{"formula": "hexagonal Hf3Al3C5(0001)/spinel Ag2MoO4(111)", "xc": "r²SCAN+rVV10", "smallest cross-interface atomic separation [angstrom]": 1.78, "dipole potential step across the interface [eV]": -1.44}
{"formula": "tetragonal W2B(211)/monoclinic NdS2(100)", "xc": "r²SCAN+rVV10", "smallest cross-interface atomic separation [angstrom]": 2.44, "dipole potential step across the interface [eV]": 0.29}